Calculated properties

Within r2SCAN+rVV10, a single Mo adatom on two layers of pseudomorphic Co on Cu(100) (remark: this method missed its lab check on metal adatoms; functionals disagree on its spin; the added element's arrangement is assumed) is found to have an atomic adsorption energy with respect to the isolated atom (negative means binding) of -3.118 eV.